Calculations on the fragmentation Ta(CH₃)₂(NH)Cl₂(a) → Ta(CH₃)₂Cl₂(a) + NH(a) on (101̄1)-oriented ε-TaN with nitrogen termination with harmonic transition-state theory on rev-vdW-DF2 (remark: this method missed its lab check on barriers; the barrier may be far too high, as the path may not begin at the reactant's lowest pose; only an estimate, as no saddle converged) yield a log10 k_fwd (s⁻¹) at 200 °C of 7.0, a log10 k_fwd (s⁻¹) at 300 °C of 8.3, a log10 k_fwd (s⁻¹) at 400 °C of 9.2 and a log10 of the site-normalized backward rate constant in s⁻¹ at unit coverages, 300 °C of 3.7.
With DFT-r2SCAN, we obtain for an In atom (bonded to 6 O; to 5 O without the defect; 3.71 Å from the defect) at an O vacancy holding one H (charge -1; as H on metal; the missing O was bonded to 2 In and 2 Zn; nearest metals Zn at 1.7 Å, In at 1.9 Å, Zn at 2.2 Å, In at 2.4 Å and Zn at 3.3 Å) in amorphous mixed oxide of indium, gallium and zinc in the atomic proportions 3:1:1 (remark: not checked against measurements; a learned potential made the glass; it may ionize in a larger cell; metals trap two of the electrons, and in HSE06 such forms are almost never as stable as charge +1; without the cell's charged background, about 0.2 eV higher per unit of positive charge; with the core hole its sign may differ) an initial-state contribution to the In 1s binding energy shift from the average over In atoms in the defect-free film of 0.05 eV and an initial-state In 1s core-level binding energy shift relative to the same atom in the defect-free structure of 0.08 eV.